Calculations on a neutral Ag vacancy (next to 6 Ag, 3 In and 5 Mg) in Mg2Ag3In [Cmmm] (36-atom cell, from the pure elements) with HSE06 (remark: doubtful: it includes the strain energy of another functional's geometry) yield an E_f of 0.46 eV. With HSE06, we obtain for tetragonal LaGaAl3 [I4mm, tetragonal] a density of states within about 0.2 eV of the Fermi energy of 0.435 states/eV per atom.